First-principles data

Within HSE06, O substituting for N adjacent to S substituting for N (O$_{\mathrm{N}}$–S$_{\mathrm{N}}$) in AlN (charge +1, spin 1/2, about C1 symmetry, nucleus: Al with 4 N at 1.87 to 1.89 Å, 5.01 Å from the atom with the most spin) (remark: this charge is never the stable one; the isotropic part lacks core polarization) is found to have a smallest-magnitude principal value of the ²⁷Al hyperfine tensor of 30.1 MHz, a principal ²⁷Al hyperfine coupling of second-largest magnitude of 30.2 MHz and an aluminum-27 A-tensor principal value with the largest magnitude of 35.5 MHz.
Cl on O's site next to Ga on Al's site in alpha-Al2O3 (space group R-3c) (charge +2, spin 1/2, about C1 symmetry, nucleus: Al with 6 O at 1.83 to 1.98 Å, 1.94 Å from the atom with the most spin) was studied in HSE06 (remark: the isotropic part lacks core polarization), where its smallest-magnitude principal value of the ²⁷Al hyperfine tensor equals -11.4 MHz, its principal ²⁷Al hyperfine coupling of second-largest magnitude equals -13.8 MHz and its aluminum-27 A-tensor principal value with the largest magnitude equals -13.9 MHz.